pair of neutral Ni and Rh atoms in vacuum, lowest electronic state found, head-on collision, by centre-of-mass energy by scalar-relativistic Hartree-Fock (remark: not checked against measurements) -> distance of closest approach (at 3000 eV) 0.4324 Å
pair of neutral Zn and Kr atoms in vacuum, lowest electronic state found, head-on collision, by centre-of-mass energy by scalar-relativistic ωB97M-V (remark: not checked against measurements) -> distance of closest approach (at 1 eV) 2.430 Å, distance of closest approach (at 3 eV) 2.030 Å, distance of closest approach (at 10 eV) 1.645 Å, distance of closest approach (at 30 eV) 1.343 Å, distance of closest approach (at 100 eV) 1.042 Å, distance of closest approach (at 300 eV) 0.811 Å